Calculated properties

| Compound | Case | Theory | Remark | A$_{iso}$(⁶⁹Ga) [MHz] | Principal hyperfine parameter A$_{ii}$(⁶⁹Ga), smallest by absolute value [MHz] | Gallium-69 principal hyperfine parameter A of intermediate magnitude [MHz] | ⁶⁹Ga hyperfine principal value (largest in magnitude) [MHz] |
|---|---|---|---|---|---|---|---|
| InGaZnO$_4$ (amorphous, quench rate = 3 K/ps) | Ga atom (neighbours O at 1.81, 1.91 and 1.96 Å; nearest metal Zn at 3.05 Å; 1.8 Å from the defect) with the most spin in its sphere at an O vacancy (charge +1; the missing O was bonded to 2 Ga and 1 Zn; nearest metals Ga at 1.8 Å, Zn at 2.0 Å, Ga at 2.6 Å, Ga at 3.0 Å and Zn at 3.5 Å) | HSE06 on r2SCAN geometries | not checked against measurements; a learned potential made the glass; this method's Ga and In couplings were 30 to 70% too small in two measured radicals; the isotropic part lacks core polarization; this form is never the stable one in HSE06 | 2723 | 2648 | 2649 | 2873 |
| amorphous Ga-Zn oxide (Ga:Zn = 5:1) | Ga atom (neighbours O at 1.82, 1.86, 1.89 and 1.89 Å; nearest metal Ga at 3.08 Å; 3.97 Å from the defect) at an O vacancy (charge +1; the missing O was bonded to 3 Ga and 1 Zn; nearest metals Ga at 1.6 Å, Ga at 1.9 Å, Zn at 2.6 Å, Ga at 2.8 Å and Ga at 3.6 Å) | r2SCAN | not checked against measurements; a learned potential made the glass; this method's Ga and In couplings were 30 to 70% too small in two measured radicals; the isotropic part lacks core polarization; this form is never the stable one in HSE06 | 79.9 | 76.5 | 76.8 | 86.6 |
| amorphous Ga$_2$O$_3$ | Ga atom (neighbours O at 1.86, 1.88, 1.89 and 1.92 Å; nearest metal Ga at 2.99 Å; 3.99 Å from the defect) at an O vacancy holding one H (charge 0; as H on metal; the missing O was bonded to 3 Ga; nearest metals Ga at 1.2 Å, Ga at 1.8 Å, Ga at 2.5 Å, Ga at 3.1 Å and Ga at 3.2 Å) | LAK on r2SCAN geometries | not checked against measurements; a learned potential made the glass; the isotropic part lacks core polarization; this form is never the stable one in HSE06 | 37.3 | 35.0 | 35.8 | 41.1 |